Simulation summary

substitutional potassium on an zirconium site in a-Zr41Si11N48 (mean value over the sites sampled) was studied in RPBE on r²SCAN geometries (remark: not checked against measurements; a learned potential made the glass), where its substitution energy (against bulk K and bulk Zr) equals 4.00 eV.

The etch step (*N)3Si(OH) + H2O(g) → (*N)2Si(OH)2 + *NH (H2O breaking the Si-N back bond) on amorphous Si3N4 with 4.3 NH2 and 4.3 NH per nm² (at the Si that starts bonded to O at 1.65, N at 1.74, N at 1.75 and N at 1.77 Å, whose 1.77 Å bond breaks, 1.16 nm² cell) was studied in HSE06-D3(BJ)//r²SCAN+rVV10 (remark: not checked against measurements; one patch of a glass that a learned potential made; one site of one small amorphous model; the surface is metastable, as it has a lower form), where its adsorption energy before reaction (negative if bound) equals -0.61 eV and its reaction energy (from the separated reactants to the product, at the best site found) equals -0.68 eV.